{"formula": "interstitial O at the (103)[010] symmetric tilt grain boundary in C11b MoSi2", "case": "solute coverage of one atom per 0.99 nm²", "xc": "RPBE", "remark": "not checked against measurements", "segregation energy from an interstitial site in bulk MoSi2 (negative if bound) (most stable site) [eV]": -1.17}